Computed values

The reaction Ga(CH3)3(g) + H* → Ga(CH3)2* + CH4(g) (exchange with a surface group; the two bonds swap partners) at a surface Si atom on H-covered Si(110) (1.25 nm² cell) was studied in HSE06-D3(BJ)//r2SCAN+rVV10 (remark: not checked against measurements), where its adsorption energy before reaction (negative if bound) equals -0.50 eV, its reaction energy (from the separated reactants to the separated products) equals -0.96 eV, its reaction energy (from the separated reactants to the adsorbed products, before desorption) equals -1.10 eV and its desorption energy of the gaseous product equals 0.14 eV.
The reaction H2O(g) → OH* + H* (dissociative adsorption; OH goes to the Si atom and H to the Ge atom) at the two atoms of one dimer (bare Si and bare Ge) on clean (001) surface of silicon with 2×1 periodicity (2.36 nm² surface cell) was studied in HSE06-D3(BJ)//r2SCAN+rVV10 (remark: not checked against measurements), where its adsorption energy before reaction (negative if bound) equals -0.88 eV and its reaction energy (from the separated reactants to the product) equals -2.11 eV.
The etch step (*O)2SiF2 + HCl(g) → (*O)SiClF2 + *OH (HCl breaking the Si-O back bond; once the site has reacted with 1 HF) on amorphous SiO2 with 4.1 OH per nm² (at a site where one Si atom starts bonded to F at 1.57, F at 1.58, O at 1.59, O at 1.61 Å, 1.45 nm² cell) was studied in ωB97M-V//r2SCAN+rVV10 with a CCSD(T) cluster correction (remark: not checked against measurements; one patch of a glass that a learned potential made; one site of one small amorphous model; the surface is metastable, as it has a lower form), where its adsorption energy before reaction (negative if bound) equals -0.38 eV and its reaction energy (from the separated reactants to the product) equals 0.09 eV.
The etch step (*Ge)3GeCl + H2O(g) → (*Ge)3Ge(OH) + HCl(g) (H2O replacing Cl) on Ge(111), with one Cl on each top Ge atom (1.25 nm² cell) was studied in RPBE//r2SCAN+rVV10 (remark: not checked against measurements), where its adsorption energy before reaction (negative if bound) equals 0.05 eV, its reaction energy (from the separated reactants to the separated products) equals 0.40 eV, its reaction energy (from the separated reactants to the adsorbed products, before desorption) equals 0.38 eV and its desorption energy of the gaseous product equals 0.03 eV.
The etch step CF4(g) → CF3 (on 1 O) + F (on 1 Hf) (CF4 breaking its C-F bond) on unmodified ($\bar{1}$11) face of monoclinic-phase HfO$_2$ (1.31 nm² surface cell) was studied in r2SCAN+rVV10 (remark: not checked against measurements), where its adsorption energy before reaction (negative if bound) equals -0.43 eV and its reaction energy (from the separated reactants to the product) equals -2.22 eV.
The ligand transfer F* + SiCl3(CH3) → Cl* + SiFCl2(CH3), which hands Cl to a top Zn atom (originally bonded to 4 F and 1 O) on fluorinated wurtzite ZnO(10-10), with 11.9 F per nm² (1.34 nm² cell) was studied in r2SCAN+rVV10 (remark: not checked against measurements; the surface is metastable, as it has a lower form), where its adsorption energy before reaction (negative if bound) equals -0.61 eV, its reaction energy (from the separated reactants to the separated products) equals -1.06 eV, its reaction energy (from the separated reactants to the adsorbed products, before desorption) equals -1.07 eV and its desorption energy of the gaseous product equals 0.01 eV.
The etch step (*N)2(*NH)SiF + COF2(g) → (*N)2SiF2 + *NH(COF) (COF2 breaking the Si-N back bond (to *NH)) on β-Si$_3$N$_4$(0001) terminated with 6.0 NH$_2$/nm² and 6.0 NH/nm² (1.50 nm² surface cell) was studied in r2SCAN+rVV10 (remark: not checked against measurements), where its adsorption energy before reaction (negative if bound) equals -0.37 eV and its reaction energy (from the separated reactants to the product) equals 1.54 eV.